DFT results

Formula	Space group	Functional	Theoretical electronic band gap [eV]
InCoF6	R-3	HSE06	4.00